Crystal  Case  Method  Remark  Preferred charge state for a Fermi level at the valence band top of amorphous In2O3 [e]  Stable defect charge for the Fermi level at the bottom of the conduction band of amorphous In2O3 [e]
O-deficient site (V_O) with added N close to the a-HfO2/a-In2O3 interface  2.4 Å into the a-In2O3 from interface 1  TASK  one site in one model; shallow levels aren't counted; includes a wider rearrangement of the stack  4  -1